DFT results

According to HSE06 ΔSCF on r²SCAN geometries, a Zn atom (neighbours O at 1.92, 1.97, 1.99 and 2.03 Å; nearest metal Zn at 2.96 Å) in amorphous InGaZnO₄ cooled from the melt at 270 K/ps (pristine, quenched model 3) (remark: not checked against measurements; a learned potential made the glass) has a core-level Zn 2p binding-energy shift (relative to its element's mean in the defect-free film) of -0.02 eV. According to HSE06 ΔSCF on r²SCAN geometries, a Zn atom (with a share of the trapped electrons; neighbours O at 1.98, 2.00 and 2.00 Å; nearest metal Ga at 2.33 Å; 4.2 Å from the defect) at interstitial H (charge -1; as a hydroxyl; nearest metals Zn at 2.3 Å, Ga at 2.3 Å, Ga at 2.5 Å, Ga at 3.2 Å and Zn at 3.3 Å) in amorphous GaZnO_x (Ga/Zn = 1/1) (remark: not checked against measurements; a learned potential made the glass; it may ionize in a larger cell; metals trap two of the electrons, and in HSE06 such forms are almost never as stable as charge +1; includes a lasting rearrangement of the glass; without the cell's charged background, about 0.2 eV higher per unit of positive charge) has a core-level Zn 2p binding-energy shift (relative to its element's mean in the defect-free film) of -0.71 eV. At the HSE06 ΔSCF on r²SCAN geometries level, a Zn atom (neighbours O at 1.82, 1.84 and 2.23 Å; nearest metal Zn at 3.05 Å; 2.23 Å from the defect) at an O vacancy (charge +2; the missing O was bonded to 1 Ga and 3 Zn; nearest metals Ga at 2.1 Å, Zn at 2.2 Å, Zn at 2.4 Å, Zn at 3.1 Å and Zn at 3.1 Å) in amorphous GaZnO_x (Ga/Zn = 1/2) (remark: not checked against measurements; a learned potential made the glass; without the cell's charged background, about 0.2 eV higher per unit of positive charge) shows a core-level Zn 2p binding-energy shift (relative to its element's mean in the defect-free film) of 1.13 eV. According to HSE06 ΔSCF on r²SCAN geometries, a Zn atom (with a share of the trapped electrons; neighbours O at 1.93 and 2.03 Å; nearest metal Zn at 2.42 Å; 1.53 Å from the defect) at an O vacancy (charge 0; the missing O was bonded to 1 In and 3 Zn; nearest metals Zn at 1.5 Å, Zn at 1.7 Å, Zn at 1.8 Å, In at 2.3 Å and Zn at 3.3 Å) in a-In–Ga–Zn–O with cation ratio In:Ga:Zn = 1:1:4 (remark: not checked against measurements; a learned potential made the glass) has a core-level Zn 2p binding-energy shift (relative to its element's mean in the defect-free film) of 0.80 eV. At the r²SCAN ΔSCF level, a Zn atom (neighbours O at 1.84, 1.93 and 1.96 Å; nearest metal In at 2.84 Å; 2.28 Å from the defect) at an O vacancy (charge +2; the missing O was bonded to 1 In, 1 Ga and 2 Zn; nearest metals Zn at 2.3 Å, In at 2.7 Å, Zn at 2.7 Å, Ga at 2.9 Å and Ga at 3.3 Å) in a-In–Ga–Zn–O with cation ratio In:Ga:Zn = 3:1:2 (remark: not checked against measurements; a learned potential made the glass; without the cell's charged background, about 0.2 eV higher per unit of positive charge) shows a core-level Zn 2p binding-energy shift (relative to its element's mean in the defect-free film) of 0.61 eV. According to r²SCAN ΔSCF, a Zn atom (neighbours O at 1.91, 1.94 and 2.01 Å; H at 1.70 Å; nearest metal Zn at 2.97 Å; 1.7 Å from the defect) at interstitial H (charge -1; as H on metal; nearest metals Zn at 1.7 Å, In at 1.9 Å, Zn at 2.3 Å, In at 2.7 Å and In at 3.3 Å) in amorphous In-Ga-Zn oxide (In:Ga:Zn = 3:1:1) (remark: not checked against measurements; a learned potential made the glass; usually not the lowest form at this charge; includes a lasting rearrangement of the glass; without the cell's charged background, about 0.2 eV higher per unit of positive charge) has a core-level Zn 2p binding-energy shift (relative to its element's mean in the defect-free film) of 0.00 eV. At the HSE06 ΔSCF on r²SCAN geometries level, a Zn atom (neighbours O at 1.94, 2.02, 2.03, 2.15 and 2.31 Å; nearest metal In at 2.94 Å; 2.32 Å from the defect) at interstitial H (charge +1; as a hydroxyl; nearest metals Zn at 2.3 Å, In at 2.4 Å, Ga at 2.5 Å, Zn at 2.7 Å and In at 3.0 Å) in a-In–Ga–Zn–O with cation ratio In:Ga:Zn = 4:2:3 (remark: not checked against measurements; a learned potential made the glass; includes a lasting rearrangement of the glass; without the cell's charged background, about 0.2 eV higher per unit of positive charge) shows a core-level Zn 2p binding-energy shift (relative to its element's mean in the defect-free film) of 0.43 eV. According to LAK ΔSCF on r²SCAN geometries, a Zn atom (neighbours O at 1.88, 2.00 and 2.01 Å; H at 1.65 Å; nearest metal Zn at 2.70 Å; 1.65 Å from the defect) at interstitial H (charge -1; as H on metal; nearest metals Zn at 1.6 Å, In at 1.9 Å, Zn at 2.7 Å, Zn at 2.8 Å and Zn at 2.8 Å) in amorphous InZnO_x (In/Zn = 1/2) (remark: not checked against measurements; a learned potential made the glass; the structure isn't a minimum in HSE06; usually not the lowest form at this charge; without the cell's charged background, about 0.2 eV higher per unit of positive charge) has a core-level Zn 2p binding-energy shift (relative to its element's mean in the defect-free film) of 0.22 eV. At the LAK ΔSCF on r²SCAN geometries level, a Zn atom (neighbours O at 1.96, 1.97, 2.03, 2.09 and 2.35 Å; nearest metal Zn at 2.95 Å; 2.41 Å from the defect) at interstitial H (charge +1; as a hydroxyl; nearest metals Zn at 2.2 Å, Zn at 2.4 Å, Zn at 2.5 Å, In at 2.6 Å and In at 2.7 Å) in amorphous InZnO_x (In/Zn = 1/1) (remark: not checked against measurements; a learned potential made the glass; includes a lasting rearrangement of the glass; without the cell's charged background, about 0.2 eV higher per unit of positive charge) shows a core-level Zn 2p binding-energy shift (relative to its element's mean in the defect-free film) of -0.20 eV. At the LAK ΔSCF on r²SCAN geometries level, a Zn atom (with a share of the trapped electrons; neighbours O at 2.00, 2.18 and 2.19 Å; nearest metal In at 2.56 Å; 1.62 Å from the defect) at an O vacancy holding one H (charge -1; as H on metal; the missing O was bonded to 1 In and 2 Zn; nearest metals Zn at 1.6 Å, Zn at 1.9 Å, In at 2.0 Å, Zn at 3.0 Å and Zn at 3.1 Å) in a-In–Ga–Zn–O with cation ratio In:Ga:Zn = 1:1:2 (remark: not checked against measurements; a learned potential made the glass; it may ionize in a larger cell; metals trap two of the electrons, and in HSE06 such forms are almost never as stable as charge +1; without the cell's charged background, about 0.2 eV higher per unit of positive charge) shows a core-level Zn 2p binding-energy shift (relative to its element's mean in the defect-free film) of -0.05 eV. At the r²SCAN ΔSCF level, a Zn atom (neighbours O at 1.88, 1.93, 2.01 and 2.03 Å; nearest metal Zn at 3.03 Å; 2.42 Å from the defect) at interstitial H (charge +1; as a hydroxyl; nearest metals Ga at 2.4 Å, Zn at 2.4 Å, Zn at 2.6 Å, Ga at 3.2 Å and Zn at 3.4 Å) in a-In–Ga–Zn–O with cation ratio In:Ga:Zn = 1:3:6 (remark: not checked against measurements; a learned potential made the glass; without the cell's charged background, about 0.2 eV higher per unit of positive charge) shows a core-level Zn 2p binding-energy shift (relative to its element's mean in the defect-free film) of 0.17 eV. At the r²SCAN ΔSCF level, an In-on-Zn substitution (InZn) in ZnO (charge +1, atom: Zn with 4 O at 1.95 to 2.02 Å, 3.3 Å from the defect) (remark: such values missed their lab check, which had only other elements) shows a core-level Zn 2p binding-energy shift (relative to the perfect crystal) of 0.50 eV, an initial-state part of the Zn 2p shift (relative to the perfect crystal) of 0.51 eV and a final-state (screening) part of the Zn 2p shift (relative to the perfect crystal) of -0.01 eV.